Crystal & Symmetry & System & Functional & Remark & Result \\
\hline
ordered Ga₀.₇₅Al₀.₂₅N & Pmc2₁ & Mg substituting for Al, 1 of 4 replaced & r²SCANh & doubtful & total magnetic moment per cell 0.003 μ_B; maximum atom-resolved spin moment 0.004 μ_B \\
ordered Ta₀.₅Nb₀.₅N & P6̄m2 & - & PET-OMAD-S (machine-learned potential) & - & bulk modulus 306 GPa \\
CaGe & Cmcm & (001) surface, 3.9 Å film & SevenNet-0 (machine-learned potential) & - & surface energy γ 0.69 J m-2 \\
BiSi₂NbO₈ & I4̄m2 & (100) surface, 10.2 Å thick film & DFT-PBE & - & E_vac − E_VBM 6.62 eV \\
LiPF₆ & R3̄ & Ge substituting for P, (0001) biaxial strain ε_∥ = +3% (ordered-cell indexing), 1 of 4 sublattice sites & r²SCAN+rVV10 & - & total magnetic moment per cell 1 μ_B; maximum atom-resolved spin moment 0.113 μ_B \\
SnGeBi₄S₈ & C2/m & ultrathin sheet, 2 ML & hybrid DFT (HSE06) & - & CBM depth below vacuum 5.23 eV \\
SnGe₄STe₄ & Cm & Sb substituting for Te (site 4 of 4), 1 of 12 replaced & revTPSS & doubtful: it includes the strain energy of another functional's geometry & substitution energy E_sub 0.72 eV \\
ordered ZnSe₀.₂Te₀.₈ & R3m & - & DFT-PBE & - & m_e* 0.10 m_e \\
Sr₂SnSbP₂ & P4mm & - & PET-OMat-S (machine-learned potential) & - & bulk modulus 40 GPa \\
tetragonal LaVO₄ & - & N substituting for O, 4.17% N substitution & DFT-PBEsol & - & total magnetic moment per cell 1 μ_B; maximum atom-resolved spin moment 0.496 μ_B \\
CeRu2Si2 & I4/mmm & Ni substituting for Si, 25% Ni & DFT-PBEsol & - & total magnetic moment per cell 0.000 μ_B \\
Ga₃B₂As₅ & Cm & neutral B self-interstitial, relative to the pure elements, supercell of 30 atoms & DFT (LDA) & doubtful: it includes the strain energy of another functional's geometry & E_form 2.46 eV \\